First-principles data

[r²SCAN] tetragonal perovskite lead titanate, gold-for-lead substitution (Au(Pb)): nearest-neighbour distance dNN of Au (neighbour: O), charge +1 = 1.98 Å, off-center displacement of Au (charge state +1) = 1.35 Å